Simulation summary

At the r2SCAN level, Li2Ca2Ta3O10 (No. 139) shows a net magnetization of 0.00 Bohr magnetons per atom.
According to r²SCAN+U, Ca2VO3 (Immm) has a net magnetization of 0.00 Bohr magnetons per atom.
At the r2SCAN level, CeHf7O16 (P1) shows a net magnetization of 0.00 Bohr magnetons per atom.
According to r²SCAN+U, BaSr2Y2Cu2PtO10 (No. 8) has a net magnetization of 0.00 Bohr magnetons per atom.
At the r²SCAN+rVV10 level, Mg2CdZnS4 (No. 31) shows a net magnetization of 0.00 Bohr magnetons per atom.
At the r2SCAN level, TbCrB4 (Pbam) (remark: 4f moments left out) shows a net magnetization of 0.00 Bohr magnetons per atom.
According to r2SCAN, MgCdGe2P4 (No. 82) has a net magnetization of 0.00 Bohr magnetons per atom.
At the r²SCAN+U level, CrVW2O8 (No. 12) shows a net magnetization of 0.58 Bohr magnetons per atom.
According to r²SCAN+rVV10, K2SnAs2S6 (No. 147) has a net magnetization of 0.00 Bohr magnetons per atom.
At the r2SCAN level, YRh4In3 (No. 166) shows a net magnetization of 0.00 Bohr magnetons per atom.
According to r²SCAN+rVV10, Sr5Bi2Te2Se6 (P-3m1) has a net magnetization of 0.00 Bohr magnetons per atom.
At the PBEsol level, Ti3Zn2N (No. 213) shows a net magnetization of 0.00 Bohr magnetons per atom.
According to r2SCAN, L12 TaRh3 has a net magnetization of 0.00 Bohr magnetons per atom.
At the r2SCAN level, SrSc2F8 (No. 121) shows a net magnetization of 0.00 Bohr magnetons per atom.
According to r2SCAN, TiNb2C2 (No. 15) has a net magnetization of 0.00 Bohr magnetons per atom.
According to r2SCAN, MgZr4Co2In4 (P2/m) has a net magnetization of 0.04 Bohr magnetons per atom.